Sr2Ag (C2/m)
functional: DFT (PBEsol)
cell length a: 14.01 Å
unit-cell parameter b: 4.292 Å
unit cell dimension c: 9.356 Å
calculated density: 4.168 g/cc
mean nearest-neighbour distance: 3.134 Å
∠(a, c) of the conventional cell: 126.7 deg

A15 triniobium aluminide
functional: DFT (r2SCAN)
cell length a: 5.180 Å
calculated density: 7.305 g/cc
mean nearest-neighbour distance: 2.666 Å
mean separation ⟨d⟩ between aluminum and its 12 closest neighbors: 2.896 Å
measured: a = 5.18 Å (A15, metastable, argon jet quenched from 1940 C), density 7.29 g/cm³

titanium(II) telluride (P4/nmm)
functional: r²SCAN+D3(BJ)
cell length a: 3.563 Å
unit cell dimension c: 7.005 Å
calculated density: 6.555 g/cc
mean nearest-neighbour distance: 2.801 Å
mean separation ⟨d⟩ between tellurium and its 5 closest neighbors: 2.807 Å

L12 VCo3, Al_{V} defect, 1 out of 8
functional: DFT (r2SCAN)
cell length a: 3.478 Å
avg. dopant–NN distance (12 neighbors): 2.480 Å
change in cell volume per atom: 0.166 %